Computed values

compound, case, theory, remark, defect charge q stable over the whole ZnO bandgap [e]
Zn vacancy with added 2 H near the interface of amorphous Al2O3 on ZnO(11-20), distance from interface 1 into the ZnO: 2.3 Å, r2SCAN, one site in one model; shallow levels aren't counted, 0.00